1. 4-layer stack of BN in Ab Bc Ab Bc stacking, site order bottom to top, uppercase = anion, symmetric double-gate doping, Tel = 300 K, fixed ions: r2SCAN+rVV10 (remark: not checked against measurements) share of the doped holes in layer 3 from the bottom at p2D = 1×10¹³ cm⁻² 0.29, share of the doped holes in layer 4 from the bottom at p2D = 1×10¹³ cm⁻² 0.17, share of the doped holes in layer 1 from the bottom at p2D = 0.3×10¹³ cm⁻² 0.52, share of the doped holes in layer 2 from the bottom at p2D = 0.3×10¹³ cm⁻² 0.08, share of the doped holes in layer 3 from the bottom at p2D = 0.3×10¹³ cm⁻² 0.31, share of the doped holes in layer 4 from the bottom at p2D = 0.3×10¹³ cm⁻² 0.09